Computed values

| compound | case | functional | remark | most stable defect charge state at the valence-band edge of 4H-SiC [e] | stable charge q for a Fermi energy at the 4H-SiC conduction-band edge [e] |
|---|---|---|---|---|---|
| interstitial C near the interface of SiO2 on 4H-SiC(11-20) | 4.7 Å into the amorphous SiO2 from interface 1, bonded to 2 O + 1 Si at charge +2, bonded to 1 O + 2 Si at charge -2 | HSE | one site in one model; shallow levels aren't counted; includes a wider rearrangement of the stack | 2 | -1 |